DFT results

| formula | symmetry | system | functional | result |
|---|---|---|---|---|
| monoclinic InTiTaO₆ (indium titanium tantalum oxide) | Pc | temperature: 300, bands: hse06, carriers: holes, doping: 19 | AMSET (r2SCAN's bands fitted to HSE06's, with spin-orbit coupling) | AMSET-calculated hole mobility μh at room temperature 7 cm²/Vs; AMSET hole mobility along the second-best axis at room temperature 9 cm²/Vs; fraction of hole scattering due to polar phonons in the pure crystal at room temperature 97 %; intrinsic hole–polar-phonon scattering rate at room temperature 104.1 per ps; hole mobility at p = 10¹⁹ cm⁻³ and 300 K (AMSET) 9 cm²/Vs; AMSET electrical conductivity at room temperature for a hole concentration of 10¹⁹ cm⁻³ 15 S/cm |
| rhombohedral LuHI₂ | R3m | temperature: 300, carriers: holes, doping: 19 | AMSET in r2SCAN with spin-orbit coupling | AMSET-calculated hole mobility μh at room temperature 15 cm²/Vs; AMSET thermopower at room temperature for 10¹⁹ cm⁻³ hole doping 341 uV/K |
| KNbN2 | I-42d | temperature: 300, bands: hse06, carriers: holes, doping: 19 | AMSET (r2SCAN's bands fitted to HSE06's, with spin-orbit coupling) | AMSET-calculated hole mobility μh at room temperature 26 cm²/Vs; AMSET hole mobility along the second-best axis at room temperature 30 cm²/Vs; fraction of hole scattering due to polar phonons in the pure crystal at room temperature 88 %; intrinsic hole–polar-phonon scattering rate at room temperature 53.8 per ps; hole mobility at p = 10¹⁹ cm⁻³ and 300 K (AMSET) 23 cm²/Vs; AMSET electrical conductivity at room temperature for a hole concentration of 10¹⁹ cm⁻³ 37 S/cm |
| triclinic potassium plumbite (K₂PbO₂) | P1̄ | - | AMSET (r2SCAN's bands fitted to HSE06's, with spin-orbit coupling) | AMSET-calculated hole mobility μh at room temperature 2 cm²/Vs; p-type PF_max (AMSET, 300 K) 4.7 μW/(cm K²); AMSET thermopower at room temperature for 10¹⁹ cm⁻³ hole doping 426 uV/K; AMSET electrical conductivity at room temperature for a hole concentration of 10¹⁹ cm⁻³ 3 S/cm; p-type zT_max at room temperature for an assumed κ_lat 0.13; AMSET hole mobility along the second-best axis at room temperature 1 cm²/Vs |
| Ni2In-type strontium dihydride | - | - | AMSET in r2SCAN with spin-orbit coupling | AMSET-calculated hole mobility μh at room temperature 605 cm²/Vs; p-type PF_max (AMSET, 300 K) 18.0 μW/(cm K²); AMSET thermopower at room temperature for 10¹⁹ cm⁻³ hole doping 210 uV/K |
| rhombohedral LiHoS₂ (lithium holmium sulfide) | R3̄m | temperature: 300, carriers: holes, doping: 19 | AMSET in r2SCAN with spin-orbit coupling | AMSET-calculated hole mobility μh at room temperature 17 cm²/Vs; AMSET thermopower at room temperature for 10¹⁹ cm⁻³ hole doping 348 uV/K; p-type PF_max (AMSET, 300 K) 12.9 μW/(cm K²) |
| rhombohedral CsGeCl3 | R3m | temperature: 300, carriers: holes, doping: 18 | AMSET in r2SCAN with spin-orbit coupling | AMSET-calculated hole mobility μh at room temperature 35 cm²/Vs; Seebeck coefficient at room temperature and a hole concentration of 10¹⁸ cm⁻³ (AMSET) 298 uV/K |
| K6MgO4 | P63mc | - | AMSET (r2SCAN's bands fitted to HSE06's, with spin-orbit coupling) | AMSET-calculated hole mobility μh at room temperature 1 cm²/Vs; p-type PF_max (AMSET, 300 K) 4.8 μW/(cm K²); AMSET thermopower at room temperature for 10¹⁹ cm⁻³ hole doping 408 uV/K; AMSET electrical conductivity at room temperature for a hole concentration of 10¹⁹ cm⁻³ 3 S/cm; p-type zT_max at room temperature for an assumed κ_lat 0.13; AMSET hole mobility along the second-best axis at room temperature 1 cm²/Vs |
| monoclinic Li₄Zn₃O₅ (lithium zinc oxide) | C2 | temperature: 300, carriers: holes, doping: 19 | AMSET in r2SCAN | AMSET-calculated hole mobility μh at room temperature 9 cm²/Vs; AMSET thermopower at room temperature for 10¹⁹ cm⁻³ hole doping 362 uV/K; p-type PF_max (AMSET, 300 K) 12.1 μW/(cm K²) |
| SrS2 | I4/mcm | temperature: 300, carriers: holes, doping: 19 | AMSET in r2SCAN | AMSET-calculated hole mobility μh at room temperature 27 cm²/Vs; AMSET thermopower at room temperature for 10¹⁹ cm⁻³ hole doping 240 uV/K; p-type PF_max (AMSET, 300 K) 5.9 μW/(cm K²) |
| tetragonal InTiSbO₆ | P4₂nm | temperature: 300, bands: hse06, carriers: holes, doping: 19 | AMSET (r2SCAN's bands fitted to HSE06's, with spin-orbit coupling) | AMSET-calculated hole mobility μh at room temperature 21 cm²/Vs; AMSET hole mobility along the second-best axis at room temperature 23 cm²/Vs; fraction of hole scattering due to polar phonons in the pure crystal at room temperature 99 %; intrinsic hole–polar-phonon scattering rate at room temperature 47.7 per ps; hole mobility at p = 10¹⁹ cm⁻³ and 300 K (AMSET) 21 cm²/Vs; AMSET electrical conductivity at room temperature for a hole concentration of 10¹⁹ cm⁻³ 34 S/cm |
| tetragonal CuZn₂AlS₄ (copper zinc aluminum sulfide) | I4̄2m | temperature: 300, bands: hse06, carriers: holes, doping: 19 | AMSET (r2SCAN's bands fitted to HSE06's, with spin-orbit coupling) | AMSET-calculated hole mobility μh at room temperature 24 cm²/Vs; AMSET hole mobility along the second-best axis at room temperature 19 cm²/Vs; fraction of hole scattering due to polar phonons in the pure crystal at room temperature 96 %; intrinsic hole–polar-phonon scattering rate at room temperature 62.6 per ps; hole mobility at p = 10¹⁹ cm⁻³ and 300 K (AMSET) 17 cm²/Vs; AMSET electrical conductivity at room temperature for a hole concentration of 10¹⁹ cm⁻³ 28 S/cm |
| Mg2P2Se6 | P-31m | temperature: 300, carriers: holes, doping: 19 | AMSET in r2SCAN with spin-orbit coupling | AMSET-calculated hole mobility μh at room temperature 40 cm²/Vs; AMSET thermopower at room temperature for 10¹⁹ cm⁻³ hole doping 334 uV/K; p-type PF_max (AMSET, 300 K) 12.2 μW/(cm K²) |
| orthorhombic beryllium aluminium oxide (BeAl₂O₄) | Pnma | temperature: 300, bands: hse06, carriers: holes, doping: 19 | AMSET (r2SCAN's bands fitted to HSE06's, with spin-orbit coupling) | AMSET-calculated hole mobility μh at room temperature 37 cm²/Vs; AMSET hole mobility along the second-best axis at room temperature 16 cm²/Vs; fraction of hole scattering due to polar phonons in the pure crystal at room temperature 87 %; hole mobility at p = 10¹⁹ cm⁻³ and 300 K (AMSET) 16 cm²/Vs; AMSET electrical conductivity at room temperature for a hole concentration of 10¹⁹ cm⁻³ 25 S/cm; AMSET thermopower at room temperature for 10¹⁹ cm⁻³ hole doping 380 uV/K |
| monoclinic Ag₂ZnSiS₄ | Pc | temperature: 300, bands: hse06, carriers: holes, doping: 19 | AMSET (r2SCAN's bands fitted to HSE06's, with spin-orbit coupling) | AMSET-calculated hole mobility μh at room temperature 19 cm²/Vs; AMSET hole mobility along the second-best axis at room temperature 19 cm²/Vs; fraction of hole scattering due to polar phonons in the pure crystal at room temperature 92 %; intrinsic hole–polar-phonon scattering rate at room temperature 76.9 per ps; hole mobility at p = 10¹⁹ cm⁻³ and 300 K (AMSET) 20 cm²/Vs; AMSET electrical conductivity at room temperature for a hole concentration of 10¹⁹ cm⁻³ 32 S/cm |
| rhombohedral SrHgO₂ (strontium mercury oxide) | R3̄m | temperature: 300, bands: hse06, carriers: holes, doping: 19 | AMSET (r2SCAN's bands fitted to HSE06's, with spin-orbit coupling) | AMSET-calculated hole mobility μh at room temperature 7 cm²/Vs; AMSET hole mobility along the second-best axis at room temperature 5 cm²/Vs; fraction of hole scattering due to polar phonons in the pure crystal at room temperature 99 %; intrinsic hole–polar-phonon scattering rate at room temperature 149.5 per ps; hole mobility at p = 10¹⁹ cm⁻³ and 300 K (AMSET) 9 cm²/Vs; AMSET electrical conductivity at room temperature for a hole concentration of 10¹⁹ cm⁻³ 14 S/cm |
| orthorhombic KAuS (potassium gold sulfide) | Cmcm | temperature: 300, carriers: holes, doping: 19 | AMSET in r2SCAN with spin-orbit coupling | AMSET-calculated hole mobility μh at room temperature 4 cm²/Vs; AMSET thermopower at room temperature for 10¹⁹ cm⁻³ hole doping 344 uV/K; p-type PF_max (AMSET, 300 K) 4.3 μW/(cm K²) |
| hexagonal CsNdO₂ (cesium neodymium oxide) | P6₃/mmc | - | AMSET in r2SCAN with spin-orbit coupling | AMSET-calculated hole mobility μh at room temperature 4 cm²/Vs; AMSET thermopower at room temperature for 10¹⁹ cm⁻³ hole doping 477 uV/K |
| orthorhombic Rb₂CuTaS₄ (rubidium copper tantalum sulfide) | Fddd | temperature: 300, bands: hse06, carriers: holes, doping: 19 | AMSET (r2SCAN's bands fitted to HSE06's, with spin-orbit coupling) | AMSET-calculated hole mobility μh at room temperature 2 cm²/Vs; AMSET hole mobility along the second-best axis at room temperature 2 cm²/Vs; fraction of hole scattering due to polar phonons in the pure crystal at room temperature 99 %; intrinsic hole–polar-phonon scattering rate at room temperature 519.4 per ps; hole mobility at p = 10¹⁹ cm⁻³ and 300 K (AMSET) 5 cm²/Vs; AMSET electrical conductivity at room temperature for a hole concentration of 10¹⁹ cm⁻³ 8 S/cm |